| Formula | Symmetry | System | Functional | Remark | Result |
|---|---|---|---|---|---|
| NCl | Fm-3m | - | HSE06 | - | calculated band gap 0.00 eV |
| Y3InN2 | P63/mmc | - | WC | - | density of states within about 0.4 eV of the Fermi level 0.399 states/eV per atom |
| ZnCu2O3 | Cmmm | - | MACE-MPA-0 (machine-learned potential) | - | formation energy -0.76 eV per atom |
| ScCrO4 | I41/amd | FM ordering | LDA | - | density of states within about 0.4 eV of the Fermi level 0.441 states/eV per atom; spin polarisation near the Fermi level 78.86 %; largest spin moment on one atom 0.819 μB |
| Ba3Sr2ZnO6 | C2 | - | PBEsol | doubtful | hole mass (harmonic mean over directions) 1.902 m_e |
| Cs4CdAs2 | R-3m | - | PET-OMAD-S+D3(BJ) (machine-learned potential) | - | lowest optical phonon at the zone centre (negative if imaginary) 35.14 cm⁻¹ |
| PbCdSnSe3 | Imm2 | - | PET-OMat-S (machine-learned potential) | - | lowest optical phonon at the zone centre (negative if imaginary) -49.30 cm⁻¹ |
| PtCo4Pd | P3m1 | - | PBEsol+DMFT | - | largest lasting moment of a d shell in the paramagnet 1.164 μB; largest instantaneous moment of a d shell 1.751 μB; mass enhancement of the quasiparticles 2.524 |
| LaLuNi4Ga2 | P-6m2 | - | mBEEF | - | formation energy -0.59 eV per atom |
| Nb4CrMoB4 | P4/m | at the lattice parameters of Nb4CrCuB4 | HSE06 | - | bulk modulus 320 GPa |
| La2NiCu | Fm-3m | - | vdW-DF2 | doubtful: it includes the strain energy of another functional's geometry | formation energy -0.20 eV per atom |
| MgMn2NP | Cmcm | - | WC | - | density of states within about 0.2 eV of the Fermi level 0.799 states/eV per atom |
| C8H9ClN2O3 | P-1 | - | SCAN+rVV10 | doubtful: it includes the strain energy of another functional's geometry | formation energy -0.41 eV per atom |
| Tl2ZnF4 | I4/mmm | - | SG4 | - | hole mass (harmonic mean over directions) 1.623 m_e |
| Au2HgSiS3Se | Cm | - | mBJ | doubtful | mean electron effective mass 0.54 electron masses |
| Hf2ZrSe4Te2 | P-3m1 | +1% biaxial strain in the (0001) plane | r2SCAN+D3(BJ) | - | strain normal to the (0001) plane -0.539 % |